Simulation summary

C3Sc2W2 (C2/m), (001)-oriented surface, 10.3 Å film; LDA; electronic DOS in a window of about ±0.2 eV centered on the Fermi energy 0.664 states/eV per atom
Ba2CuZn (R3m), (11-20) surface, 8.9 Å film; HSE06; electronic DOS in a window of about ±0.2 eV centered on the Fermi energy 0.796 states/eV per atom
ordered PtGe0.5Sn0.5 (Pmmn); PBEsol; electronic DOS in a window of about ±0.2 eV centered on the Fermi energy 0.364 states/eV per atom; GH 49.17 GPa; E_VRH 133.5 GPa; Hill-averaged Poisson ratio 0.358; speed of sound (longitudinal, polycrystalline) 4.118 km/s; shear sound speed (polycrystalline) 1.938 km/s
Pt2PdTe6 (P-31m), (10-10) surface, 12.1 Å film; TM; electronic DOS in a window of about ±0.2 eV centered on the Fermi energy 0.472 states/eV per atom
Fe11Si (Cmmm), (010)-oriented surface, 17.7 Å film; PBEsol; electronic DOS in a window of about ±0.2 eV centered on the Fermi energy 1.004 states/eV per atom; spin polarisation in the vicinity of the Fermi level 8.34 %; highest spin moment of any atom 2.441 Bohr magnetons
Pt2Pd3Cu (P4/mmm), (101) surface, 10.7 Å film; HSE12s; electronic DOS in a window of about ±0.2 eV centered on the Fermi energy 0.672 states/eV per atom
Ru3Si2W (P4/mmm), (110)-oriented surface, 8.1 Å film; PBEsol (remark: doubtful); electronic DOS in a window of about ±0.2 eV centered on the Fermi energy 0.526 states/eV per atom
hexagonal C40 Si2Ti; HSE03; electronic DOS in a window of about ±0.2 eV centered on the Fermi energy 0.346 states/eV per atom
AlLi2Pt (F-43m), (110)-oriented surface, 6.4 Å film; v2-sregTM; electronic DOS in a window of about ±0.2 eV centered on the Fermi energy 0.419 states/eV per atom
Pd5Rh (P4/mmm), (101)-oriented surface, 10.6 Å film; PBEsol (remark: doubtful); electronic DOS in a window of about ±0.2 eV centered on the Fermi energy 2.116 states/eV per atom
F6Li2Nb (P-31m), (10-10)-oriented surface, 17.1 Å film; vdW-DF3-opt2; electronic DOS in a window of about ±0.2 eV centered on the Fermi energy 1.520 states/eV per atom
ordered Mg1.5Zn1.5La (R3m), (11-20)-oriented surface, 5.0 Å film; SG4 (remark: doubtful); electronic DOS in a window of about ±0.2 eV centered on the Fermi energy 0.753 states/eV per atom